According to HSE06, on the structure from r2SCAN+rVV10, Au2(SeO3)2(SeO4) in Cmc21 has an ion-clamped dielectric constant from the HSE06 hybrid functional of 3.96.
According to HSE06, on the structure from r2SCAN, Ba4SrHf5O15 in R-3m has an ion-clamped dielectric constant from the HSE06 hybrid functional of 4.06.
According to HSE06, on the structure from r2SCANh, MgHgZn2S4 in I-4 has an ion-clamped dielectric constant from the HSE06 hybrid functional of 5.23.
At the HSE06, on the structure from r2SCAN+rVV10 level, orthorhombic Y2TiO5 in Pnma shows an ion-clamped dielectric constant from the HSE06 hybrid functional of 3.85.
According to HSE06, on the structure from r2SCAN+rVV10, Sn2WO5 in P21/c has an ion-clamped dielectric constant from the HSE06 hybrid functional of 5.08.
At the HSE06, on the structure from r2SCAN level, CaAuO2 in C2/m shows an ion-clamped dielectric constant from the HSE06 hybrid functional of 5.95.
According to HSE06, on the structure from r2SCAN+rVV10, CuAlSeS in Cc has an ion-clamped dielectric constant from the HSE06 hybrid functional of 5.94.
At the HSE06, on the structure from r2SCAN level, Rb2TeF7 in C2/c shows an ion-clamped dielectric constant from the HSE06 hybrid functional of 2.26.
At the HSE06, on the structure from r2SCAN level, Ba3Mo2O9 in R-3c shows an ion-clamped dielectric constant from the HSE06 hybrid functional of 3.95.
According to HSE06, on the structure from r2SCAN+U+rVV10, MnFeCl4 in R-3m has an ion-clamped dielectric constant from the HSE06 hybrid functional of 3.25.
At the HSE06, on the structure from r2SCAN+rVV10 level, fluorite-type RaF2 shows an ion-clamped dielectric constant from the HSE06 hybrid functional of 2.25.
At the HSE06, on the structure from r2SCANh level, SrCaLaBiO6 in Pc shows an ion-clamped dielectric constant from the HSE06 hybrid functional of 3.90.